Task: estimate the harmonic transition-state theory on r2SCAN+rVV10//rev-vdW-DF2 result for the decomposition of surface-bound O3 to surface-bound O2 and O on Ir(211) already carrying 9.1 O adatoms per nm² (cell cross-section 1.09 nm^2) (remark: the same calculation in rev-vdW-DF2 missed its lab check on clean surfaces' barriers; the layer rearranges into a higher form than its reference, and a lower one may exist; the layer has a lower arrangement that the search missed; the search may have missed a lower arrangement of the layer; no saddle, as the path falls straight to the products).
Answer: log10 of the backward rate constant in s⁻¹ (300 °C, per site at unit coverages) -12.2

Task: estimate the harmonic transition-state theory on rev-vdW-DF2 result for the reaction Mo(CH2CHCH2)Cp(CO)2* + O* → Mo(CH2CHCH2)(CO)2* + cyclo[CH(O)CHCHCHCH]* on Mo(321) (remark: this method missed its lab check on barriers; the barrier may be far too high, as the path may not begin at the reactant's lowest pose; only an estimate, as no saddle converged).
Answer: log10 of the backward rate constant in s⁻¹ (300 °C, per site at unit coverages) -4.0